DFT-r2SCAN predicts that a (0 0 1)-oriented surface of AuHf [P4/nmm] (thickness t = 18.8 Å) has a surface energy of 2.51 J/m². vdW-DF2 gives the (010) surface of Sc3Rh [Pnma] (4.2 Å film) (remark: doubtful: it includes the strain energy of another functional's geometry) a surface energy of 1.28 J/m². HISS predicts that a (1 1 0)-oriented surface of RbKNaSb [F-43m] (thickness t = 8.6 Å) (remark: doubtful: it includes the strain energy of another functional's geometry) has a surface energy of 0.26 J/m². r²SCAN+D3(BJ)+SOC gives a (0 0 1)-oriented surface of cubic calcium zirconium hexafluoride [Fm-3m] (thickness t = 12.8 Å) a surface energy of 0.39 J/m².